First-principles data

At the r²SCAN level, a (001)-oriented surface of bismuth scandium oxide (BiSc2O2) (space group I4/mmm, No. 139) (remark: on (001), next to Bi and Sc) shows a dissociative adsorption barrier of gas-phase H2 (r2SCAN) of 0.59 eV, a ΔE‡_diss(H2*, r²SCAN) of 0.68 eV and an ETS for H2 dissociation in r2SCAN of 0.59 eV.
According to derived from HSE06, and from the study of doping limits (r²SCAN+rVV10, against HSE06's band edges), beta-Ga2Se3 (space group Cc) has a Fermi energy range ΔEF between the two doping limits of 2.14 eV.
At the r²SCAN level, LiBaBO3 (space group P213, No. 198) shows a B0 of 51 GPa.
At the r²SCAN level, potassium vanadium sulfide (KV3S6) (space group P-62m, No. 189) shows a modulus of rigidity (G) of 21 GPa and a Young modulus of 53 GPa.